Calculated properties

Calculations on substitutional W on the Ta site in ordered Ta0.5Nb0.5Mo (P4/mmm, tetragonal) (1 in 8) with r2SCAN yield an a of 3.213 Å, a cell parameter along the c axis of 6.433 Å, an average of the 8 shortest interatomic distances from the doping site of 2.761 Å and a relative change in volume per atom of -0.311 %.

With r2SCAN, we obtain for GaRu6Ge (P-6m2, hexagonal) an atomic volume of 13.7 Å³/atom.

With HISS, we obtain for a (11-20)-oriented surface of ScRbS2 (R-3m, rhombohedral) (11.4 Å film) a theoretical bandgap of 3.43 eV.

With HSE06, we obtain for the neutral In vacancy in In2Ca2SrGe (Cmcm, orthorhombic) (36-atom cell, from the pure elements) (remark: doubtful: it includes the strain energy of another functional's geometry) an E_f of 1.41 eV.

With HSE06, we obtain for the neutral O vacancy (next to 1 Nb and 1 W) in IrWNbO9 (P3, trigonal) (36-atom cell, from the pure elements) (remark: doubtful: it includes the strain energy of another functional's geometry) an E_f of -0.59 eV.

Calculations on GaCo2Fe3 (C2/m, monoclinic) with AM05 (remark: doubtful: it includes the strain energy of another functional's geometry) yield a heat of formation of -0.07 eV/atom.

With MS-B86bl, we obtain for the neutral C vacancy (next to 3 Mo and 3 Zr) in MoTa2Zr2C5 (C2/m, monoclinic) (30-atom cell) a mean density of states in a window of roughly ±0.4 eV centred on EF of 0.328 states/eV per atom.

Calculations on AlGa3N3As (Pm, monoclinic) with r2SCAN yield a bulk modulus K of 144 GPa.

With HSE12s, we obtain for Pt2SnTiSe8 (P-1, triclinic) a mean density of states in a window of roughly ±0.4 eV centred on EF of 0.140 states/eV per atom.

With PBEsol, we obtain for Bi substituting for Sn (next to 1 Ge and 3 Sn) in Sn5Ge7 (P3) (1 in 15) a mean density of states in a window of roughly ±0.4 eV centred on EF of 0.210 states/eV per atom.

Calculations on a (001)-oriented slab of CuPd3Ba3 (about 15 Å thick (on the ordered crystal's own axes), with Pt for the outermost Pd) with HSEsol+SOC yield a work function φ of 2.39 eV.

With r2SCAN, we obtain for a (101)-oriented surface of MoSi2-type AlAu2 (15.6 Å film) an E_surf of 1.22 J/m^2.

Calculations on substitutional Ga on the B site in Pt6YB2 (P-31m, trigonal) (1 in 6) with r2SCAN yield an a of 5.559 Å, a cell parameter along the c axis of 5.670 Å, an average of the 6 shortest interatomic distances from the doping site of 2.372 Å and a relative change in volume per atom of 3.091 %.

With vdW-DF3-opt1, we obtain for the neutral Zn vacancy (12-fold site) in Zn2Ca (P63/mmc, hexagonal) (36-atom cell) a mean density of states in a window of roughly ±0.4 eV centred on EF of 0.487 states/eV per atom.

Calculations on a (10-10)-oriented surface of Ga2MnMg6 (P-62m, hexagonal) (20.8 Å film) with HSE06 (remark: not the ground state) yield a mean density of states in a window of roughly ±0.2 eV centred on EF of 0.392 states/eV per atom, a spin polarization near the Fermi level of -13.80 % and a largest local magnetic moment (spin contribution) of 4.480 Bohr magnetons.

With HSE06, we obtain for a (11-20)-oriented surface of CoBaF6 (R-3m, rhombohedral) (10.9 Å film) (remark: doubtful: the cell isn't fully relaxed) a largest local magnetic moment (spin contribution) of 3.588 Bohr magnetons.

Calculations on the (010) surface of Cd4HgTe5 (Cm) (4.6 Å film) with HSE06 yield an ionization potential (IP) of 5.78 eV.

With PET-OMAD-S (machine-learned potential), we obtain for Ti4SiN2 (Cmcm, orthorhombic) a heat of formation of -1.49 eV/atom.

Calculations on Ag3Sr2BaO6 (C2/m, monoclinic) with MACE-MPA-0 (machine-learned potential) yield a heat of formation of -1.57 eV/atom.

Calculations on a sheet of CdI2 (P-3m1) (4 layers) with HISS+SOC yield a theoretical bandgap of 3.30 eV. In the lab, bulk CdI2 (phase not stated) shows a band gap of 3.5 eV.

Calculations on a sheet of Hf3TiS3Se5 (Pm) (2 layers) with r²SCAN+rVV10 yield a cleaving energy of 0.33 J/m^2.

Calculations on a (110)-oriented surface of SnCuRhMg (F-43m, cubic) (4.4 Å film) with PBEsol yield a work function φ of 3.77 eV.

With r2SCAN, we obtain for the neutral Y vacancy in GaYSr (P4/nmm, tetragonal) (24-atom cell) a mean density of states in a window of roughly ±0.4 eV centred on EF of 0.829 states/eV per atom.

With rVV10, we obtain for Zn substituting for In (6-fold site) in In2HfSe3 (P21/m) (1 in 8) an a of 7.970 Å, a length of lattice vector b of 3.910 Å, a cell parameter along the c axis of 10.75 Å, an average of the 6 shortest interatomic distances from the doping site of 3.158 Å and a relative change in volume per atom of -2.140 %.